Ir(CH2CHCH2)(CO)3 on the Si-terminated IrSi(011) surface (axes b < a < c) / rev-vdW-DF2 (remark: this method missed its lab check on binding energies) / harmonic free energy of adsorption at 10 Pa (200 °C): -1.29 eV / harmonic free energy of adsorption at 10 Pa (300 °C): -0.95 eV / harmonic free energy of adsorption at 10 Pa (400 °C): -0.61 eV
hydroxylated monoclinic ZrO2 (-111) surface with a bridging OH density of 4.5 nm⁻², reaction RuCp2 → Ru(C5H5)* + C5H5* (RuCp2 = bis(cyclopentadienyl)ruthenium), surface cell area 1.33 nm², p = 10 Pa / transition-state theory on r2SCAN+rVV10 (remark: this method missed its lab check on sticking probabilities; the product can fall back, so it assumes a further step that takes 1 s; the saddle may be that of another motion; with estimated vibrations) / log10 of the net rate per site in s⁻¹, ignoring competing reactions (150 °C): -18.1 / log10 of the net rate per site in s⁻¹, ignoring competing reactions (250 °C): -17.0 / log10 of the net rate per site in s⁻¹, ignoring competing reactions (350 °C): -16.3 / log10 of the net rate per site in s⁻¹, ignoring competing reactions (450 °C): -15.8
gaseous ZrCl2Br⁺, singlet, cation of: bromodichlorozirconium / ωB97X-D3(BJ) / Zr-Cl distance (center to ligand): 2.250 Å / Zr-Br distance: 2.389 Å / Br-Zr-Cl angle: 110 degrees / Cl-Zr-Cl angle: 110 degrees
h-boron nitride, point defect W_B / G₀W₀@r2SCAN + r2SCAN+rVV10 relaxation energies (remark: spin-orbit coupling matters here, and is left out; less sure for a partly filled d or f shell; the host's gap may be too narrow; not converged with the cell's size; not checked against measurements) / transition level above valence band (0/-1): 4.19 eV
bare TiN(100), reaction MoF6 → MoF6* (between the inhibitors) at a full inhibitor layer of butanal (bound by butanal → C4H7O* + ½ H2; 5.6 per nm²), less one molecule per cell,, 1.78 nm² cell / optB88-vdW//r2SCAN+rVV10 (remark: not checked against measurements; a lower path may exist; the top may be a constrained point on the way into the layer) / transition-state energy (relative to the separated reactants): -1.30 eV / activation barrier (from the adsorbed state): 1.97 eV
Co (cobalt) (P63/mmc, #194), C atoms dispersed at random in the lattice interstices, concentration of 6.2 per 100 lattice sites, magnetic moments initialized parallel, no lattice vibrations, isotropic average / LDA + Kubo-Greenwood on PBEsol geometries (remark: not checked against measurements; functionals differ widely on it) / residual resistivity of one spin channel alone (spin parallel to the starting moments): 42 μΩ cm / residual resistivity of one spin channel alone (spin antiparallel to the starting moments): 74 μΩ cm
α-quartz SiO2 (P3221), Sc on Si's site, in its lowest form at each charge / r2SCAN (remark: not checked against measurements) / lowest principal value of the elastic dipole (positive if it expands the crystal) (charge -1, Fermi level at the valence band top): 1.1 eV / middle principal value of the elastic dipole (positive if it expands the crystal) (charge -1, Fermi level at the valence band top): 4.5 eV / highest principal value of the elastic dipole (positive if it expands the crystal) (charge -1, Fermi level at the valence band top): 10.0 eV
In-Ga-Zn oxide (amorphous, 10:1:1 metal atomic ratio), O atom (bonded to 4 In; 3.70 Å from the defect) at an O vacancy holding two H (charge +2; as one H on metal and a hydroxyl; the missing O was bonded to 4 In; nearest metals In at 2.1 Å, In at 2.2 Å, In at 2.3 Å, In at 2.3 Å and In at 3.4 Å) / r2SCAN (remark: such values missed their lab check; a learned potential made the glass) / quadrupole coupling C_Q of ¹⁷O: 2.75 MHz / field-gradient asymmetry η: 0.36
HfO2:Nd (6.25 cat%) in the monoclinic P21/c phase with compensating V_O on 1.56% of sites, zero stress, one Hf30Nd2O63 special quasirandom structure (SQS) / PBEsol (remark: not checked against measurements) / shortest edge of the pseudocubic cell: 5.122 Å / middle edge of the pseudocubic cell: 5.211 Å / longest edge of the pseudocubic cell: 5.287 Å
low-density amorphous InGaZnO4 (4.75 g/cm³), O atom (bonded to 2 Ga and 1 Zn at 1.81 to 1.93 Å), defect-free quenched configuration #1 / LAK on r2SCAN geometries (remark: such values missed their lab check; a learned potential made the glass) / quadrupole coupling C_Q of ¹⁷O: 4.74 MHz
interstitial O in non-crystalline Ga-Zn oxide of metal ratio Ga:Zn = 5:1, at a site where it rests at charge 0 as a peroxide ion, with O bonded to Ga at 1.84 Å, and O bonded to Ga at 1.87 Å, Ga at 1.93 Å / DD-PBE0 (remark: a learned potential made the glass; not checked against measurements, and a related check on crystals missed; a single hole may be bound too weakly; one site in one model; a lower form of another sort isn't counted) / transition level below conduction band (0/-1): 1.84 eV / transition level below conduction band (-1/-2): 2.57 eV / transition level above valence band (0/-1): 2.85 eV / transition level above valence band (-1/-2): 2.12 eV
otherwise H-covered Si(110), reaction SiCl4(g) → SiCl3* + Cl* (dissociative adsorption) at two bonded surface atoms (bare Si and bare Si), 1.25 nm² cell / transition-state theory on HSE06-D3(BJ)//r2SCAN+rVV10 (remark: r2SCAN+rVV10 missed its lab check on barriers) / log10 of the rate of crossing the barrier in s⁻¹ (from the gas at 1 Torr, per free site, 400 °C): 1.9 / log10 of the rate of crossing the barrier in s⁻¹ (from the gas at 1 Torr, per free site, 600 °C): 1.9 / log10 of the rate of crossing the barrier in s⁻¹ (from the gas at 1 Torr, per free site, 800 °C): 1.8 / log10 of the rate of crossing the barrier in s⁻¹ (from the gas at 1 Torr, per free site, 1000 °C): 1.9 / log10 of the rate constant of crossing the barrier in s⁻¹ (from the adsorbed state, 400 °C): 9.1 / log10 of the rate constant of crossing the barrier in s⁻¹ (from the adsorbed state, 600 °C): 9.7